DFT results

monoclinic Ag2CdGeSe3Te (No. 8), -1% [100] uniaxial strain
functional: SOGGA
strain-induced change in total energy: 0.352 meV per atom
stress along the uniaxial loading direction (positive for tension): -0.440 GPa

413 MAX phase Ti4AlN3, +3% (10-10) biaxial strain, out-of-plane dimension fixed
functional: DFT (r2SCAN)
strain-induced change in total energy: 29.93 meV per atom
mean biaxial stress (tension positive): 13.24 GPa

tetragonal RbKCdO2 (No. 107), +3% (001) biaxial strain, out-of-plane dimension fixed
functional: MACE-MPA-0+D3(BJ) (machine-learned potential)
strain-induced change in total energy: 6.528 meV per atom
mean biaxial stress (tension positive): 1.345 GPa

orthorhombic Nb4Mo3Ru (No. 47), +2% (001) biaxial strain, out-of-plane dimension fixed
functional: PET-OMat-S (machine-learned potential)
strain-induced change in total energy: 19.07 meV per atom
mean biaxial stress (tension positive): 8.726 GPa

K2NiH4 (I4/mmm), +0.75% shear strain between [001] and [100]
functional: DFT (PBEsol)
strain-induced change in total energy: 0.021 meV per atom
shearing stress (τ): 0.060 GPa

monoclinic Mg4NiPtS8 (No. 12), -1.6% [100] uniaxial strain
functional: DFT (PBEsol)
strain-induced change in total energy: 1.084 meV per atom
stress along the uniaxial loading direction (positive for tension): -1.090 GPa

tetragonal U2Ni2In (No. 127), +2.4% (001) biaxial strain, out-of-plane dimension fixed
functional: PET-OMat-S (machine-learned potential)
strain-induced change in total energy: 15.14 meV per atom
mean biaxial stress (tension positive): 5.024 GPa

α-molybdic anhydride (No. 62), under biaxial strain of +1.6% in the (100) plane
functional: r²SCAN+rVV10
strain-induced change in total energy: 4.232 meV per atom
mean biaxial stress (tension positive): 3.479 GPa